PdNiVTi5 (No. 25) (+4.5% isotropic strain within the (100) plane) was studied in r2SCAN, where its volume per atom equals 15.8 Å³ per atom.